Computed values

crystal; symmetry; case; method; remark; result
InAlAs2; R3m; -; r2SCAN+rVV10 and r2SCAN; -; "strongest infrared line 328 cm-1; strongest infrared line's intensity 517 km/mol; total infrared intensity 1119 km/mol; highest polar longitudinal frequency 378 cm-1"
LiAsF6·H2O; Imma, No. 74; -; r2SCAN; -; energy of formation -2.17 eV/atom
HfPN3; C2/c, No. 15; -; r2SCAN; -; isochoric specific heat at 298 K 0.310 J/(g K)
BaNi2S4; P21/m, No. 11; -; r2SCAN; -; "rms displacement at 298 K (S, a) 0.088 Å; rms displacement at 298 K (S, b) 0.089 Å; rms displacement at 298 K (S, c) 0.098 Å"
Fe2As; P4/nmm, No. 129; -; r2SCAN; -; "mean phonon frequency (Fe) 177 cm-1; mean phonon frequency (As) 161 cm-1"
Ca5P3F; P63/mcm, No. 193; -; r2SCAN; "has imaginary modes; without LO-TO splitting"; top optical phonon 309 cm-1
MnBO3; C2/c, No. 15; -; r2SCAN+U; -; isochoric specific heat at 298 K 0.676 J/(g K)
CaSnO2S; P4mm, No. 99; -; r2SCAN; signs depend on the cell's orientation; "electrons' part of the Pockels coefficient (r33) 2.35 pm/V; electrons' part of the Pockels coefficient (r13) 1.39 pm/V; electrons' part of the Pockels coefficient (r51) 1.18 pm/V"
Cs2HfI6; Fm-3m, No. 225; holes; HSE06+SOC; -; highest power factor over relaxation time (with a coefficient of at least 100 microvolt per K, 300 K) 19 ×10¹⁰ W/(m K² s)
PbTe2; Pa-3; at 300 K; r2SCAN+rVV10; -; "frequency below which heat is carried in 100 nm grains (50%) 40 cm-1; frequency below which heat is carried in 100 nm grains (90%) 81 cm-1"
Sr3Ga2N4; C2/c; at 600 K; r2SCAN; -; "frequency below which heat is carried in 100 nm grains (50%) 61 cm-1; frequency below which heat is carried in 100 nm grains (90%) 201 cm-1"
CuAl2Cr3Se8; R3m; -; r2SCAN; -; volume 20.7 Å³/atom
Ca2HfZrO6; P21/c, No. 14; temperature: 600 K; r2SCAN; -; "frequency below which heat is carried in 100 nm grains (50%) 78 cm-1; frequency below which heat is carried in 100 nm grains (90%) 338 cm-1"
Bi2Ga4O9; Pbam, No. 55; electrons; HSE06+SOC; -; highest power factor over relaxation time (with a coefficient of at least 100 microvolt per K, 300 K) 4.0 ×10¹⁰ W/(m K² s)
BiAlCrO6; P42nm, No. 102; -; r2SCAN; without LO-TO splitting; top optical phonon 752 cm-1
orthorhombic Ca2Sn; -; temperature: 300 K; r2SCAN; -; "median free path (heat carriers) 13 nm; median speed (heat carriers) 2.0 km/s; median lifetime (heat carriers) 6.0 ps"